{"formula": "SrPd5", "sg": "P6/mmm", "xc": "PBEsol", "density of states within about 0.2 eV of the Fermi energy [states/eV per atom]": 0.932, "VRH shear modulus G [GPa]": 55.83, "isotropic Young's modulus in the Voigt–Reuss–Hill (VRH) scheme [GPa]": 146.5, "second-order elastic constant C11 [GPa]": 185.0, "second-order elastic constant C12 [GPa]": 88.28, "second-order elastic constant C13 [GPa]": 96.19}
{"formula": "AlB2-type VB2", "sg": "P6/mmm", "case": "at 10 GPa", "xc": "PBE", "density of states within about 0.2 eV of the Fermi energy [states/eV per atom]": 0.375, "mean magnitude of the group velocity on the Fermi surface [10⁵ m/s]": 5.243}
{"formula": "beta-brass (CuZn)", "case": "at 4 GPa", "xc": "r2SCAN", "density of states within about 0.2 eV of the Fermi energy [states/eV per atom]": 0.232, "mean magnitude of the group velocity on the Fermi surface [10⁵ m/s]": 14.07, "intraband plasma frequency ωp (isotropic average) [eV]": 9.979, "mean ρ0 × λ over crystal directions [10⁻¹⁶ Ω m²]": 7.009}
{"formula": "LuPd3", "sg": "Pm-3m", "xc": "PBE", "remark": "doubtful", "density of states within about 0.2 eV of the Fermi energy [states/eV per atom]": 0.571}
{"formula": "L12 Pt3Sn", "sg": "Pm-3m", "xc": "PBEsol", "density of states within about 0.2 eV of the Fermi energy [states/eV per atom]": 0.306, "mean magnitude of the group velocity on the Fermi surface [10⁵ m/s]": 3.081, "VRH shear modulus G [GPa]": 69.27, "isotropic Young's modulus in the Voigt–Reuss–Hill (VRH) scheme [GPa]": 188.9, "second-order elastic constant C11 [GPa]": 306.9, "second-order elastic constant C12 [GPa]": 193.3}
{"formula": "hexagonal close-packed Ag", "case": "at 1.5 GPa", "measured": "Ag (Fm-3m) at ambient pressure: plasma energy 9.2 eV (Drude plasma energy), plasma energy 9.2 eV (optical constants), plasma energy 9 eV (approximate, Drude plasma energy)", "xc": "LDA", "density of states within about 0.2 eV of the Fermi energy [states/eV per atom]": 0.268, "mean magnitude of the group velocity on the Fermi surface [10⁵ m/s]": 13.69, "intraband plasma frequency ωp (isotropic average) [eV]": 9.376, "basal-plane Drude plasma energy ħω_p [eV]": 9.378, "c-axis unscreened plasma energy [eV]": 9.373, "mean ρ0 × λ over crystal directions [10⁻¹⁶ Ω m²]": 7.917}
{"formula": "B2 LuAu", "sg": "Pm-3m", "xc": "PBE", "density of states within about 0.2 eV of the Fermi energy [states/eV per atom]": 0.479, "mean magnitude of the group velocity on the Fermi surface [10⁵ m/s]": 7.146, "intraband plasma frequency ωp (isotropic average) [eV]": 5.837, "mean ρ0 × λ over crystal directions [10⁻¹⁶ Ω m²]": 11.56}
{"formula": "Heusler ScPd2Sn", "sg": "Fm-3m", "xc": "PBEsol", "density of states within about 0.2 eV of the Fermi energy [states/eV per atom]": 0.483, "mean magnitude of the group velocity on the Fermi surface [10⁵ m/s]": 4.929, "VRH shear modulus G [GPa]": 35.59, "isotropic Young's modulus in the Voigt–Reuss–Hill (VRH) scheme [GPa]": 98.55, "second-order elastic constant C11 [GPa]": 159.5, "second-order elastic constant C12 [GPa]": 133.7}
{"formula": "CuAl6", "sg": "R-3", "case": "on the lattice of AgAl6", "xc": "PBEsol", "density of states within about 0.2 eV of the Fermi energy [states/eV per atom]": 0.385}
{"formula": "TaNb2N3", "sg": "P-6m2", "xc": "LDA", "remark": "doubtful", "density of states within about 0.2 eV of the Fermi energy [states/eV per atom]": 0.098}
{"formula": "Nb3WAl2C2", "sg": "P3m1", "xc": "PBEsol", "density of states within about 0.2 eV of the Fermi energy [states/eV per atom]": 0.369}
{"formula": "CsCl-type ScAg", "xc": "PBE+rVV10L", "density of states within about 0.2 eV of the Fermi energy [states/eV per atom]": 0.851, "mean magnitude of the group velocity on the Fermi surface [10⁵ m/s]": 4.410, "intraband plasma frequency ωp (isotropic average) [eV]": 4.884, "mean ρ0 × λ over crystal directions [10⁻¹⁶ Ω m²]": 10.52}
{"formula": "PtCuAl", "sg": "P3m1", "xc": "PBE", "density of states within about 0.2 eV of the Fermi energy [states/eV per atom]": 0.446, "mean magnitude of the group velocity on the Fermi surface [10⁵ m/s]": 6.961}
{"formula": "Ti2Ag", "sg": "I4/mmm", "xc": "PBE", "density of states within about 0.2 eV of the Fermi energy [states/eV per atom]": 0.713, "mean magnitude of the group velocity on the Fermi surface [10⁵ m/s]": 3.317}
{"formula": "β-Sn", "sg": "I41/amd", "xc": "WC", "density of states within about 0.2 eV of the Fermi energy [states/eV per atom]": 0.476, "mean magnitude of the group velocity on the Fermi surface [10⁵ m/s]": 12.94, "intraband plasma frequency ωp (isotropic average) [eV]": 9.084, "basal-plane Drude plasma energy ħω_p [eV]": 9.364, "c-axis unscreened plasma energy [eV]": 8.496, "mean ρ0 × λ over crystal directions [10⁻¹⁶ Ω m²]": 8.372}
{"formula": "MoSb", "sg": "P-6m2", "xc": "PW91", "density of states within about 0.2 eV of the Fermi energy [states/eV per atom]": 0.471, "mean magnitude of the group velocity on the Fermi surface [10⁵ m/s]": 5.342}
{"formula": "LaCo2B2", "sg": "I4/mmm", "case": "+3% uniaxial strain along [001], other dimensions held", "xc": "PBEsol+SOC", "density of states within about 0.2 eV of the Fermi energy [states/eV per atom]": 0.452}
{"formula": "AlRh", "sg": "P3m1", "xc": "PBE", "density of states within about 0.2 eV of the Fermi energy [states/eV per atom]": 0.728}
{"formula": "SrAg2Sn2", "sg": "I4/mmm", "xc": "LDA", "density of states within about 0.2 eV of the Fermi energy [states/eV per atom]": 0.315}
{"formula": "VNbCB", "sg": "R3m", "xc": "PBE", "density of states within about 0.2 eV of the Fermi energy [states/eV per atom]": 0.488, "mean magnitude of the group velocity on the Fermi surface [10⁵ m/s]": 3.626}
{"formula": "Be2Ge", "sg": "Fm-3m", "xc": "r2SCAN", "density of states within about 0.2 eV of the Fermi energy [states/eV per atom]": 0.077}
{"formula": "WMo2", "sg": "P-3m1", "xc": "LDA", "density of states within about 0.2 eV of the Fermi energy [states/eV per atom]": 0.558, "mean magnitude of the group velocity on the Fermi surface [10⁵ m/s]": 7.753}
{"formula": "NiAgCu2", "sg": "I4/mmm", "xc": "PBE", "remark": "doubtful", "density of states within about 0.2 eV of the Fermi energy [states/eV per atom]": 0.460}
{"formula": "ScAg2Al", "sg": "Fm-3m", "xc": "LDA", "density of states within about 0.2 eV of the Fermi energy [states/eV per atom]": 0.391, "mean magnitude of the group velocity on the Fermi surface [10⁵ m/s]": 6.093}
{"formula": "LaAlGe", "sg": "I41md", "xc": "r2SCAN", "remark": "doubtful", "density of states within about 0.2 eV of the Fermi energy [states/eV per atom]": 0.190}
{"formula": "rock-salt LaSe", "sg": "Fm-3m", "case": "+1.5% biaxial strain in the (001) plane, other dimensions held", "xc": "PBE", "density of states within about 0.2 eV of the Fermi energy [states/eV per atom]": 0.640, "mean magnitude of the group velocity on the Fermi surface [10⁵ m/s]": 6.512, "strain energy Es [meV atom⁻¹]": 7.072, "direction-averaged in-plane stress σip (positive for tension) [GPa]": 2.554}
{"formula": "OsS2", "sg": "P4_2/mnm", "xc": "optB88-vdW", "density of states within about 0.2 eV of the Fermi energy [states/eV per atom]": 0.283}
{"formula": "ordered Hf0.75Ti0.25N", "sg": "P4/mmm", "case": "on the lattice of Hf3ZrN4", "xc": "PBEsol", "density of states within about 0.2 eV of the Fermi energy [states/eV per atom]": 0.368}
{"formula": "ε-TiH2", "xc": "PBEsol", "density of states within about 0.2 eV of the Fermi energy [states/eV per atom]": 0.382, "mean magnitude of the group velocity on the Fermi surface [10⁵ m/s]": 2.406, "VRH shear modulus G [GPa]": 25.84, "isotropic Young's modulus in the Voigt–Reuss–Hill (VRH) scheme [GPa]": 73.33, "ΔE vs. fluorite phase [meV atom⁻¹]": -2.70, "VRH Poisson's ratio": 0.419}
{"formula": "LuS", "sg": "Fm-3m", "case": "on the lattice of LaS", "xc": "PBE", "density of states within about 0.2 eV of the Fermi energy [states/eV per atom]": 0.624, "mean magnitude of the group velocity on the Fermi surface [10⁵ m/s]": 6.845, "VRH shear modulus G [GPa]": 4.27, "isotropic Young's modulus in the Voigt–Reuss–Hill (VRH) scheme [GPa]": 11.76, "second-order elastic constant C11 [GPa]": 26.91, "second-order elastic constant C12 [GPa]": 10.75}
{"formula": "NaAu", "sg": "Fd-3m", "xc": "PBEsol", "density of states within about 0.2 eV of the Fermi energy [states/eV per atom]": 0.311, "mean magnitude of the group velocity on the Fermi surface [10⁵ m/s]": 7.490, "intraband plasma frequency ωp (isotropic average) [eV]": 5.342, "mean ρ0 × λ over crystal directions [10⁻¹⁶ Ω m²]": 15.54}
{"formula": "B2 RuAl", "sg": "Pm-3m", "xc": "PBE", "density of states within about 0.2 eV of the Fermi energy [states/eV per atom]": 0.814, "mean magnitude of the group velocity on the Fermi surface [10⁵ m/s]": 5.437}